Calculations on the etch step (*Si)(*SiH)2SiH + HBr(g) → (*SiH)2SiHBr + *SiH (HBr breaking the Si-Si back bond) on Si(110), with one H on each top Si atom (1.25 nm² cell) with transition-state theory on RPBE//r2SCAN+rVV10 (remark: r2SCAN+rVV10 missed its lab check on barriers) yield a log base 10 of the number of barrier crossings per second per open site from the gas at 25 °C and 1 Torr of -38.8, a log base 10 of the number of barrier crossings per second per open site from the gas at 250 °C and 1 Torr of -20.8 and a log base 10 of the number of barrier crossings per second per open site from the gas at 600 °C and 1 Torr of -11.1.